DFT results

crystal; symmetry; system; method; density of states within about 0.4 eV of the Fermi level [states/eV per atom]
TiRuNiAl; F-43m; neutral Al-on-Ni antisite, 32-atom cell; optB86b-vdW; 0.689